DFT results

Q: What does B3LYP-D4/C-PCM give for the aqueous cleavage of the Si-O bond of SiH(GeH3)2-OH (a cluster model of SiGe) by H3PO4 (3 further explicit waters, etchant at 1 mol/L, direct path with no adduct) (remark: this method missed its lab check)?
A: The Gibbs free energy rise ΔG (25 °C, between the two barrier-defining points of ωB97M-V) is 65.3 kJ mol⁻¹.

Q: What does B3LYP-D4/C-PCM give for the acid hydrolysis of the Si–Cl bond in Si(SiH3)3–Cl (a cluster model of halogen-etched silicon) by H3O⁺ in aqueous solution (adduct-free direct pathway, 1 M etchant, 6 added explicit waters) (remark: this method missed its lab check; probably too high, as the hydronium must stay beside the bond)?
A: The Gibbs free energy rise ΔG (25 °C, between the two barrier-defining points of ωB97M-V) is 55.7 kJ mol⁻¹.

Q: What does B3LYP-D4/C-PCM give for the OH⁻/N(CH3)4⁺-driven aqueous cleavage of the Si-N bond in the SiO_xN_y model cluster Si(OSiH3)(NH2)2-NHSiH3 (associative route in 1 M pre-associated etchant with 3 extra explicit solvent waters) (remark: this method missed its lab check; probably overstates the barrier, as another protonated group would leave first; ωB97M-V's Si-N barriers are far below those from measured etch rates)?
A: The Gibbs free energy rise ΔG (25 °C, between the two barrier-defining points of ωB97M-V) is 53.0 kJ mol⁻¹.

Task: estimate the B3LYP-D4/C-PCM result for the aqueous oxidation of the Ge-Si bond of Ge(SiH3)3-SiH3 (a cluster model of SiGe) by H2O2 with F⁻ (3 further explicit waters, etchant at 1 mol/L, its parts already together, multistep oxidation) (remark: this method missed its lab check; ωB97M-V's barriers for Ge and SiGe are far above those from measured etch rates).
Answer: Gibbs free energy rise ΔG (25 °C, between the two barrier-defining points of ωB97M-V) 91.9 kJ mol⁻¹

Task: estimate the B3LYP-D4/C-PCM result for the scission of the Si-N bond of SiF3-NHSiH3 (a Si3N4 model cluster) by HF2⁻ in aqueous solution (6 added explicit waters, c(etchant) = 1 mol/L, along the associative path) (remark: this method missed its lab check; rough, as its top isn't a saddle; ωB97M-V's Si-N barriers are far below those from measured etch rates).
Answer: Gibbs free energy rise ΔG (25 °C, between the two barrier-defining points of ωB97M-V) 24.9 kJ mol⁻¹

Q: What does B3LYP-D4/C-PCM give for Si–Si bond rupture in aqueous medium with F⁻ as the etching species (silicon represented by the cluster Si(OH)3–Si(SiH3)3) (3 added explicit waters, c(etchant) = 1 mol/L, along the associative path) (remark: this method missed its lab check)?
A: The Gibbs free energy rise ΔG (25 °C, between the two barrier-defining points of ωB97M-V) is 55.2 kJ mol⁻¹.

Task: estimate the B3LYP-D4/C-PCM result for the aqueous cleavage of the Si-N bond of Si(CH3)(NH2)2-NHSiH3 (a cluster model of SiCN) by H2F3⁻ (3 further explicit waters, etchant at 1 mol/L, associative path) (remark: this method missed its lab check; probably overstates the barrier, as another protonated group would leave first; ωB97M-V's Si-N barriers are far below those from measured etch rates).
Answer: Gibbs free energy rise ΔG (25 °C, between the two barrier-defining points of ωB97M-V) 45.5 kJ mol⁻¹

Q: What does B3LYP-D4/C-PCM give for hydrolytic Sn–N bond scission by H2O in aqueous solution (oxidised tin nitride surface modelled as a Sn(OH)3-NHSn(OH)3 cluster) (hydrolysis in pure water, 3 additional explicit water molecules) (remark: this method missed its lab check; the metal has fewer neighbors than in many solids, so may react far more easily than its film; the metal may hold too few waters; ωB97M-V's barriers on metals are below measured ones; forms with a further bridge, which can be much lower, were left out)?
A: The Gibbs free energy rise ΔG (25 °C, between the two barrier-defining points of ωB97M-V) is 62.9 kJ mol⁻¹.

Task: estimate the B3LYP-D4/C-PCM result for the aqueous cleavage of the Si-Si bond of SiH2-Si on an edge of a ten-atom cage cut from silicon and capped with H, as on a (100) face (a cluster model of silicon) by HF with H3O⁺ (3 further explicit waters, etchant at 1 mol/L, its parts already together, direct path with no adduct) (remark: this method missed its lab check).
Answer: Gibbs free energy rise ΔG (25 °C, between the two barrier-defining points of ωB97M-V) 154.9 kJ mol⁻¹

Task: estimate the B3LYP-D4/C-PCM result for the aqueous reaction of water with the SiGe model cluster Si(GeH3)(OH)2-GeH3 that breaks the Si–Ge bond (+4 explicit H2O, pure H2O, associative) (remark: this method missed its lab check; ωB97M-V's barriers for Ge and SiGe are far above those from measured etch rates).
Answer: Gibbs free energy rise ΔG (25 °C, between the two barrier-defining points of ωB97M-V) 76.8 kJ mol⁻¹

Q: What does B3LYP-D4/C-PCM give for the aqueous cleavage of the Si-N bond of SiF3-N(SiH3)2 (a cluster model of silicon nitride) by acid hydrolysis with H3O⁺ (6 further explicit waters, etchant at 1 mol/L, associative path) (remark: this method missed its lab check; probably too high, as the hydronium must stay beside the bond; ωB97M-V's Si-N barriers are far below those from measured etch rates)?
A: The Gibbs free energy rise ΔG (25 °C, between the two barrier-defining points of ωB97M-V) is 43.4 kJ mol⁻¹.

Q: What does B3LYP-D4/C-PCM give for the oxidation of the Ge-Ge bond in the GeH(GeH3)(OH)-GeH3 cluster (a model for germanium) by H2O2 in the presence of NH3 in aqueous medium (3 additional explicit water molecules, 1 M preassociated etchant, single-step oxidation) (remark: this method missed its lab check; ωB97M-V's barriers for Ge and SiGe are far above those from measured etch rates)?
A: The Gibbs free energy rise ΔG (25 °C, between the two barrier-defining points of ωB97M-V) is 98.7 kJ mol⁻¹.

Task: estimate the B3LYP-D4/C-PCM result for the aqueous cleavage of the Si-Ge bond of Si(OH)3-GeH3 (a cluster model of SiGe) by F⁻ with NH4⁺ (3 further explicit waters, etchant at 1 mol/L, its parts already together, associative path) (remark: this method missed its lab check; ωB97M-V's barriers for Ge and SiGe are far above those from measured etch rates).
Answer: Gibbs free energy rise ΔG (25 °C, between the two barrier-defining points of ωB97M-V) 55.6 kJ mol⁻¹

Task: estimate the B3LYP-D4/C-PCM result for the aqueous cleavage of the Si-H bond of Si(SiH3)(OH)2-H (a cluster model of silicon) by NH2O⁻ (3 further explicit waters, etchant at 1 mol/L, associative path) (remark: this method missed its lab check; a lower path may exist).
Answer: Gibbs free energy rise ΔG (25 °C, between the two barrier-defining points of ωB97M-V) 82.7 kJ mol⁻¹

Task: estimate the B3LYP-D4/C-PCM result for hydrolytic cleavage of the indium–oxygen bond of the In2O3 model compound In(OH)F(H2O)-OIn(OH)2(H2O) by H3O⁺ in aqueous acid (hydrolysis reaction, 3 additional explicit waters, etchant concentration 1 mol/L) (remark: this method missed its lab check; the metal has fewer neighbors than in many solids, so may react far more easily than its film; the metal may hold too few waters; ωB97M-V's barriers on metals are below measured ones; forms with a further bridge, which can be much lower, were left out).
Answer: Gibbs free energy rise ΔG (25 °C, between the two barrier-defining points of ωB97M-V) 36.6 kJ mol⁻¹

Q: What does B3LYP-D4/C-PCM give for the oxidation of the In–P bond in the InP cluster model In(OH)2(H2O)-PH2 by H2O2 in aqueous solution (2 more waters included explicitly, 1 mol dm⁻³ etchant, oxidation proceeds stepwise) (remark: this method missed its lab check; B3LYP-D4 and ωB97M-V disagree, so the saddle may be misplaced; the metal has fewer neighbors than in many solids, so may react far more easily than its film; the metal may hold too few waters; ωB97M-V's barriers on metals are below measured ones)?
A: The Gibbs free energy rise ΔG (25 °C, between the two barrier-defining points of ωB97M-V) is 92.8 kJ mol⁻¹.

Task: estimate the B3LYP-D4/C-PCM result for the aqueous oxidation of the Si-H bond of SiH2(NH2)-H (a cluster model of hydrogen-rich nitride or polysilazane) by HO2⁻ (3 further explicit waters, etchant at 1 mol/L, multistep oxidation) (remark: this method missed its lab check; probably overstates the barrier, as another protonated group would leave first).
Answer: Gibbs free energy rise ΔG (25 °C, between the two barrier-defining points of ωB97M-V) 73.3 kJ mol⁻¹

Q: What does B3LYP-D4/C-PCM give for the breaking of the Si-N bond by F⁻(aq) in silicon nitride modeled as the cluster SiF3-N(SiH3)2 (2 added explicit waters, c(etchant) = 1 mol/L, along the associative path) (remark: this method missed its lab check; ωB97M-V's Si-N barriers are far below those from measured etch rates)?
A: The Gibbs free energy rise ΔG (25 °C, between the two barrier-defining points of ωB97M-V) is 57.4 kJ mol⁻¹.